First-principles data

compound, symmetry, system, functional, ionisation energy [eV]
ordered AlP0.5Sb0.5(11-20) surface, R3m, thickness t = 4.1 Å, SCAN, 5.76
baddeleyite-type TaNO(010) surface, -, thickness t = 7.6 Å, DFT (PBE), 3.30